Simulation summary

Q: What does r2SCAN with HSE06 band edges give for crystalline MoTiN<sub>2</sub>/amorphous zirconia, with 2 interfacial O atoms per nm² (remark: a learned potential made the glass; doubtful)?
A: The hole barrier is 3.778 eV.

Task: estimate the r2SCAN with HSE06 band edges result for crystalline Cu<sub>3</sub>W/amorphous hafnium oxide, with 4.5 interfacial O atoms per nm² (remark: a learned potential made the glass; doubtful).
Answer: hole barrier 3.242 eV

Task: estimate the r2SCAN with HSE06 band edges result for crystalline MoAlN2 on amorphous HfO2 with 7 O/nm² between them (remark: a learned potential made the glass; doubtful).
Answer: hole barrier 4.097 eV

Q: What does r2SCAN with HSE06 band edges give for crystalline Ag3Re on amorphous HfO2 with 2 O/nm² between them (remark: a learned potential made the glass; doubtful)?
A: The hole barrier is 3.294 eV.

Q: What does r2SCAN with HSE06 band edges give for crystalline Mo<sub>3</sub>NbC<sub>4</sub>/amorphous zirconia (remark: a learned potential made the glass; doubtful)?
A: The hole barrier is 3.745 eV.

Q: What does r2SCAN with HSE06 band edges give for V on amorphous HfSiO4 (remark: a learned potential made the glass; doubtful)?
A: The hole barrier is 4.618 eV.

Q: What does r2SCAN with HSE06 band edges give for Al3Ta on amorphous ZrO2 (remark: a learned potential made the glass; doubtful)?
A: The hole barrier is 4.261 eV.

Q: What does r2SCAN with HSE06 band edges give for MoTi on amorphous HfO2 (remark: a learned potential made the glass; doubtful)?
A: The hole barrier is 4.183 eV.

Q: What does r2SCAN with HSE06 band edges give for Al<sub>3</sub>Mg/amorphous hafnium oxide (remark: a learned potential made the glass; doubtful)?
A: The hole barrier is 4.479 eV.

Q: What does r2SCAN with HSE06 band edges give for Mn<sub>3</sub>Co/amorphous alumina (remark: a learned potential made the glass; doubtful)?
A: The hole barrier is 4.033 eV.

Q: What does r2SCAN with HSE06 band edges give for crystalline yttrium/amorphous hafnium oxide, with 7 interfacial O atoms per nm² (remark: a learned potential made the glass; doubtful)?
A: The hole barrier is 4.71 eV.

Q: What does r2SCAN with HSE06 band edges give for largely disordered Zr<sub>3</sub>Rh/amorphous alumina (remark: a learned potential made the glass; doubtful)?
A: The hole barrier is 4.655 eV.